## Na2PtO2 (space group Immm)
PBEsol results
effective mass of electrons: 0.86 m0

## Zr$_2$NbN$_3$ (space group Immm, #71)
PBE results
largest Nb–ligand distance in the first coordination shell: 2.276 Å

## Mg$_3$P$_2$ (space group Pn$\bar{3}$m, #224)
SevenNet-0 (machine-learned potential) results
ΔE$_f$: -0.5 eV atom⁻¹
measured: Mg3P2 (Ia-3): formation enthalpy -464.6 kJ/mol (298 K, relative to white phosphorus)

## ZrTaN$_2$ (space group P$\bar{3}$m1, #164)
r²SCAN results
near-Fermi-level density of states (DOS, window half-width ≈ 0.2 eV): 0.403 states/eV per atom
Fermi-surface average of v$_F$: 5.155 10⁵ m/s

## LuMg$_3$ (space group Pm$\bar{3}$m, #221)
PW91 results
near-Fermi-level density of states (DOS, window half-width ≈ 0.2 eV): 0.798 states/eV per atom
Fermi-surface average of v$_F$: 5.185 10⁵ m/s

## bcc Nb
PBE results
near-Fermi-level density of states (DOS, window half-width ≈ 0.2 eV): 1.550 states/eV per atom
Fermi-surface average of v$_F$: 5.506 10⁵ m/s

## GeSi$_2$ (space group I$\bar{4}$m2, #119)
PBE results
volume: 21 A^3/atom

## SnPtS$_4$ (space group P$\bar{3}$m1, #164)
HSE06 results
calculated min. direct gap: 1.980 eV

## AgInCu (space group Imm2, #44)
PBEsol results
near-Fermi-level density of states (DOS, window half-width ≈ 0.2 eV): 0.245 states/eV per atom
Fermi-surface average of v$_F$: 11.96 10⁵ m/s
direction-averaged ω$_p$: 8.038 eV
ρ$_{0λ}$ averaged over transport directions: 9.983 10⁻¹⁶ Ω m²

## InNiPdSn (space group P3m1, #156)
revPBE results
near-Fermi-level density of states (DOS, window half-width ≈ 0.2 eV): 0.548 states/eV per atom
Fermi-surface average of v$_F$: 5.382 10⁵ m/s

## Lu2Ni12P7 (space group P-6)
PET-OMAD-S (machine-learned potential) results
volume: 12 A^3/atom

## Pb2CuB2O6 (space group R-3m, #166), under 12 GPa
PBE results
calculated band gap: 0.0 eV